Simulation summary

Formula & System & Method & Remark & Neutral H removal energy at frozen geometry [eV] \\
\hline
(110)-oriented molybdenum with 28.6 × 10¹⁴ hydrogen atoms/cm² added to its bare surface & recoil ejection of H from the surface, kick along the outward normal to the H atom, which has 1 H-Mo bond to the surface and is outermost, 0.84 nm² cell at 0 K & r2SCAN+rVV10 on r2SCAN geometries & the same calculation in r2SCAN missed its lab check on differences between elements' cohesive energies & 2.75 \\